{"compound": "rhombohedral perovskite LaAlO₃", "system": "Hᵢ-Mg_Al pair, ground-state structure at each charge state q", "method": "HSEsol", "remark": "rough, as the host's stress is far from linear; not checked against measurements", "dε(0/-2)/dP, referenced to the VBM [meV/GPa]": 15, "pressure derivative of the (0/-2) level depth below the conduction-band minimum [meV/GPa]": -26}